Compound, Symmetry, Case, Functional, Remark, Result
"hydroxylated wurtzite ZnO(0001), with 5.6 bridging OH per nm²", -, "surface Zn atom (bonded to 4 O; 1.3 Å below the adsorbate-free surface's top heavy atom) beside the adsorbed product of the step O-Sn(OMe)3* + H2O → O-Sn(OH)(OMe)2* + MeOH (earlier: Sn(OMe)4 monomer binds at O-H and loses OMe as MeOH), coverage 0.92 per nm²", HSE06 ΔSCF on r2SCAN+rVV10 geometries, "its lab check passed, but had no case like this; the slab has an unscreened polarization field; the slab's own field lowers the top's lines by roughly 0.2 eV against the substrate's; its calibration, in a metal, may not carry over; the product may have lower forms", "EB(Zn 2p3/2) (adsorbate-free surface E_vac = 0, calibrated to one experimental line) 1024.84 eV"
elementary step HCN* → CH* + N* over Al/Co-terminated CoAl(110) with 14.3 Al adatoms per nm², -, surface cell area 0.91 nm², optB88-vdW//rev-vdW-DF2, the same calculation in rev-vdW-DF2 missed its lab check on clean surfaces' barriers, "forward activation barrier from the adsorbed reactant 0.87 eV; apparent activation energy relative to the gas-phase reactant -0.92 eV; coverage-induced shift of the transition-state energy from its clean-surface value, both relative to the gas phase -0.30 eV"
reaction Rh(EtCp)(chd)* → Rh(chd)* + (EtCp)* on Rh(211) precovered with 7.9 NH per nm², -, "1.78 nm² cell, chd: 1,3-cyclohexadiene", harmonic transition-state theory on RPBE//rev-vdW-DF2, "only an estimate, as no saddle converged; may be too fast, as any rise to the separated fragments isn't counted", log10 of the unblocked reaction probability per gas-surface encounter at 300 °C (no blocking by the layer) -36.3
WC, P-6m2, Pt substituting for C (Pt(C)), r²SCAN, -, "net Bader charge of platinum -0.87 e; Pt site moment, m(Pt) 0 μB; relaxation volume 16.0 Å3; shortest platinum-tungsten distance 2.40 angstrom; shortest platinum-carbon distance 2.83 angstrom"